Computed values

According to r²SCAN, interstitial O next to interstitial O in α-Al2O3 [R-3c] (charge 0, C2 symmetry, atom: the other of the defect's two O, with 1 O and 2 Al as neighbours) (remark: the structure may be metastable in r2SCAN) has an on-site force constant (stiffest axis, with all other atoms held) of 56.6 eV/Å², an on-site force constant (middle axis, with all other atoms held) of 27.9 eV/Å² and an on-site force constant (softest axis, with all other atoms held) of 6.73 eV/Å².